With r2SCAN ΔSCF on r2SCAN+rVV10 geometries, we obtain for a surface Si atom (bonded to 3 N, and to C of the adsorbate; 0.3 Å above the adsorbate-free surface's top heavy atom) beside reacted aniline (split into C6H6N (on Si) and H (on N)) on bare (10-10)-oriented β-Si3N4 surface (coverage 0.76 per nm²) (remark: its lab check passed, but had no case like this; other products may be lower) a BE(Si 2p3/2) relative to E_vac of the surface prior to adsorption (single-line experimental calibration) of 107.88 eV, a silicon 2p3/2 core-electron binding energy shift (ΔCEBE) from the same level in the substrate of 0.50 eV, a ΔBE_initial(Si 2p3/2) vs. substrate peak of 0.64 eV and a final-state (screening) contribution to the Si 2p3/2 binding energy shift from the substrate line of -0.14 eV.
With HSE06 ΔSCF on r2SCAN+rVV10 geometries, we obtain for a surface Si atom (bonded to 2 Si and Ge, and to F of the adsorbate; 3.0 Å below the adsorbate-free surface's top heavy atom) beside reacted SF6 (split into F4S (with no bond to the surface) and 2 × F (on Si)) on Si0.5Ge0.5(100) surface with OH bound to the Si atom and H to the Ge atom of each dimer, on alternating sides of the row (coverage 0.82 per nm²) (remark: its lab check passed, but had no case like this; one random arrangement of the alloy; other products may be lower) a BE(Si 2p3/2) relative to E_vac of the surface prior to adsorption (single-line experimental calibration) of 104.88 eV and a silicon 2p3/2 core-electron binding energy shift (ΔCEBE) from the same level in the substrate of 1.14 eV.
With r2SCAN ΔSCF on r2SCAN+rVV10 geometries, we obtain for a Si atom (in C3H9Si; bonded to 3 C, and to O of the surface) of reacted SiMe3Cl (split into C3H10OSi (with OH from the slab, with no bond to the surface) and Cl (on Ga)) on (3OH + H2O)/GaN(0001) with one adsorbate on each top-layer Ga (coverage 0.95 per nm²) (remark: its lab check passed, but had no case like this; the slab has an unscreened polarization field; the surface is metastable, as it has a lower form; the slab's own field lowers the top's lines by roughly 0.2 eV against the substrate's; other products may be lower) a BE(Si 2p3/2) relative to E_vac of the surface prior to adsorption (single-line experimental calibration) of 105.80 eV.
With r2SCAN ΔSCF on r2SCAN+rVV10 geometries, we obtain for a surface Si atom (bonded to 3 Co and Si, and to Co of the adsorbate; 0.1 Å above the adsorbate-free surface's top heavy atom) beside intact adsorbed Co2(CO)8 on bare CoSi2(111), ending in a Si-Co-Si trilayer (coverage 0.91 per nm²) (remark: its lab check passed, but had no case like this; at best metastable, as a reacted form is lower) a Si 2p3/2 core-level binding energy (CLBE, Fermi-level reference, aligned to one measured peak) of 99.21 eV, a silicon 2p3/2 core-electron binding energy shift (ΔCEBE) from the same level in the substrate of -0.18 eV, a ΔBE_initial(Si 2p3/2) vs. substrate peak of -0.04 eV and a final-state (screening) contribution to the Si 2p3/2 binding energy shift from the substrate line of -0.14 eV.
Calculations on a Si atom (bonded to 3 H and Cl) of intact adsorbed SiH3Cl on Ir(111), with a quarter layer of O in fcc hollows (2×2) (coverage 0.98 per nm²) with r2SCAN ΔSCF on r2SCAN+rVV10 geometries (remark: its lab check passed, but had no case like this; at best metastable, as a reacted form is lower) yield a Si 2p3/2 core-level binding energy (CLBE, Fermi-level reference, aligned to one measured peak) of 101.15 eV.
Calculations on a Si atom (in Cl3Si; bonded to 3 Cl, and to Si of the surface) of reacted SiCl4 (split into Cl3Si (on Si) and Cl (on Si)) on bare Si(111) reconstructed 2×2 with adatoms and rest atoms (coverage 0.65 per nm²) with r2SCAN ΔSCF on r2SCAN+rVV10 geometries (remark: its lab check passed, but had no case like this; the real surface's full reconstruction is left out; other products may be lower) yield a BE(Si 2p3/2) relative to E_vac of the surface prior to adsorption (single-line experimental calibration) of 107.28 eV, a silicon 2p3/2 core-electron binding energy shift (ΔCEBE) from the same level in the substrate of 3.21 eV, a ΔBE_initial(Si 2p3/2) vs. substrate peak of 2.24 eV and a final-state (screening) contribution to the Si 2p3/2 binding energy shift from the substrate line of 0.97 eV.
Calculations on a Si atom (bonded to 3 O and C) of intact adsorbed (3-aminopropyl)triethoxysilane on hydroxylated monoclinic ZrO2(-111), with 4.5 bridging OH per nm² (coverage 0.75 per nm²) with r2SCAN ΔSCF on r2SCAN+rVV10 geometries (remark: its lab check passed, but had no case like this; a bond of the surface opens) yield a BE(Si 2p3/2) relative to E_vac of the surface prior to adsorption (single-line experimental calibration) of 107.09 eV.
With PBEsol ΔSCF on r2SCAN+rVV10 geometries, we obtain for a Si atom (bonded to 4 Cl, and to Ta of the surface) of intact adsorbed SiCl4 on bare cubic TaN(100), distorted (coverage 0.65 per nm²) (remark: its lab check passed, but had no case like this; the thin slab distorts; the surface is metastable, as it has a lower form; partly dissociated, with a bond stretched by over 18%; the slab is probably too thin, so it may be 0.4 eV off; at best metastable, as a reacted form is lower) a Si 2p3/2 core-level binding energy (CLBE, Fermi-level reference, aligned to one measured peak) of 101.80 eV.
With PBEsol ΔSCF on r2SCAN+rVV10 geometries, we obtain for a Si atom (bonded to C and 3 Cl) of intact adsorbed Si(nPr)Cl3 on clean (110) surface of tungsten (coverage 0.88 per nm²) (remark: its lab check passed, but had no case like this; at best metastable, as a reacted form is lower) a Si 2p3/2 core-level binding energy (CLBE, Fermi-level reference, aligned to one measured peak) of 102.57 eV.
Calculations on a Si atom (bonded to H and 3 Cl, and to N of the surface) of intact adsorbed SiHCl3 on bare AlN(10-10) (coverage 1.08 per nm²) with HSE06 ΔSCF on r2SCAN+rVV10 geometries (remark: its lab check passed, but had no case like this; partly dissociated, with a bond stretched by over 18%; at best metastable, as a reacted form is lower) yield a BE(Si 2p3/2) relative to E_vac of the surface prior to adsorption (single-line experimental calibration) of 108.06 eV.
With r2SCAN ΔSCF on r2SCAN+rVV10 geometries, we obtain for a Si atom (bonded to 2 N and 2 C) of intact adsorbed SiMe2(NMe2)2 on clean (111) surface of palladium (coverage 0.95 per nm²) (remark: its lab check passed, but had no case like this) a Si 2p3/2 core-level binding energy (CLBE, Fermi-level reference, aligned to one measured peak) of 101.50 eV.
With HSE06 ΔSCF on r2SCAN+rVV10 geometries, we obtain for a Si atom (bonded to N and 3 C; one of 2 alike) of intact adsorbed SiMe3(NHSiMe3) on La2O3(0001) (hexagonal phase, clean surface) (coverage 0.83 per nm²) (remark: its lab check passed, but had no case like this; a little less sure, as it converged slowly) a BE(Si 2p3/2) relative to E_vac of the surface prior to adsorption (single-line experimental calibration) of 105.50 eV.